DFT results

Au2CuSn4 (#12), +4.5% equibiaxial strain in (010) / PET-OMat-S (machine-learned potential) / atomic volume: 24.1 Å3/atom
LiBa2CuAs2 (#187), lattice fixed to that of LiBa2CuP2 / GW (G0W0 from HSE06) / computed energy band gap: 0.79 eV